Computed values

Crystal & Space group & Case & Method & Remark & a$_{iso}$(²⁷Al) [MHz] & ²⁷Al dipolar hyperfine coupling b (A$_{∥}$ = a$_{iso}$ + 2b) [MHz] \\
\hline
α-Al$_{2}$O$_{3}$ & R$\bar{3}$c & interstitial Ni, charge -1, spin 1/2, about C1 symmetry, nucleus: Al with 6 O at 1.91 to 2.01 Å and 1 Ni at 2.22 Å, 2.22 Å from the atom with the most spin & PBEsol on HSE06 geometries & this charge is never the stable one; the isotropic part lacks core polarization & 147 & 5.09 \\